{"formula": "Zn3Hg2S4Se", "sg": "Imm2, orthorhombic", "xc": "PET-OMat-S (machine-learned potential)", "lowest zone-center optical phonon frequency (negative if imaginary) [cm^-1]": 25.94, "direction-averaged lattice contribution to the thermal conductivity at 300 K [W/(m K)]": 2.042, "Tr(κ_L)/3 at 300 K with zero isotopic mass variance [W/(m K)]": 2.075}
{"formula": "PdMoTa2", "sg": "Fm-3m, cubic", "xc": "r2SCAN meta-GGA", "formation energy from the elements [eV/atom]": -0.12}
{"formula": "Mn3Al2Sn", "sg": "P-3m1", "xc": "HSE06 hybrid DFT", "remark": "doubtful: it relaxed to a cell whose proportions differ from the given one's by over 8%", "calculated energy gap [eV]": 0.00}
{"formula": "AlPt7", "sg": "Fm-3m, cubic", "xc": "PET-MAD-S 1.6 (machine-learned potential)", "formation energy from the elements [eV/atom]": -0.35}
{"formula": "NdRuSi3", "sg": "I4mm", "xc": "GGA-PBEsol", "average volume per atom [Å³/atom]": 17.0}
{"formula": "Ti3In3Al2", "sg": "P-62m", "xc": "GGA-PBEsol", "average volume per atom [Å³/atom]": 18.1}
{"formula": "InVZr2", "sg": "P4/mmm, tetragonal", "xc": "r2SCAN meta-GGA", "formation energy from the elements [eV/atom]": -0.14}
{"formula": "Zn2SbTe", "sg": "P-6m2, hexagonal", "xc": "r2SCAN meta-GGA", "remark": "doubtful", "average Fermi velocity [10⁵ m/s]": 8.072}
{"formula": "AlPtW6", "sg": "Pm-3, cubic", "case": "on the lattice of Nb6PtAl", "xc": "r2SCAN+SOC", "mean density of states in a window of roughly ±0.2 eV centred on E_F [states/eV per atom]": 0.498}
{"formula": "CdLaAuGa", "sg": "F-43m", "xc": "PET-OMat-S (machine-learned potential)", "lowest zone-center optical phonon frequency (negative if imaginary) [cm^-1]": 68.70}
{"formula": "GaBN2", "sg": "Cm, monoclinic", "xc": "r2SCAN meta-GGA", "average volume per atom [Å³/atom]": 8.5}
{"formula": "Zn2As2O7", "sg": "C2/m, monoclinic", "xc": "r2SCAN meta-GGA", "lowest zone-center optical phonon frequency (negative if imaginary) [cm^-1]": -76.24}
{"formula": "Rb4H2O2BrCl", "sg": "Pm, monoclinic", "xc": "GGA-PBEsol", "average volume per atom [Å³/atom]": 24.6}
{"formula": "MoPtS3Te", "sg": "P3m1", "xc": "HSE06 hybrid DFT", "remark": "doubtful: it includes the strain energy of another functional's geometry", "formation energy from the elements [eV/atom]": -0.37}
{"formula": "Mn2Nb3Ta", "sg": "Fmm2, orthorhombic", "xc": "HSE06 hybrid DFT", "average volume per atom [Å³/atom]": 17.0}
{"formula": "GaP", "sg": "Pa-3, cubic", "experimental value": "GaP (phase not stated): band gap = 2.26 eV (indirect, p-type)", "xc": "HSE06 hybrid DFT", "calculated energy gap [eV]": 0.87}